Simulation summary

RPBE on r²SCAN geometries predicts that Ta-site Pt in amorphous Ni50Ta50 (mean over sites) (remark: the same calculation in r2SCAN missed its lab check; a learned potential made the glass; only 2 sites gave a value; sites were chosen for an easy hop of the host's atom) has a relative activation energy for vacancy hopping vs Ta (barrier difference less binding) of 0.59 eV.
RPBE on r²SCAN geometries predicts that Ge on Ta's site in amorphous Cu50Ta50 (mean over sites) (remark: the same calculation in r2SCAN missed its lab check; a learned potential made the glass; only 1 site gave a value; sites were chosen for an easy hop of the host's atom) has a relative activation energy for vacancy hopping vs Ta (barrier difference less binding) of -0.19 eV.
r²SCAN gives Pd on Ta's site in amorphous Ta4N5 (mean over sites) (remark: not checked against measurements; a learned potential made the glass; some hops differ from the host atom's; only 1 site gave a value; sites were chosen for an easy hop of the host's atom) a relative activation energy for vacancy hopping vs Ta (barrier difference less binding) of 0.23 eV.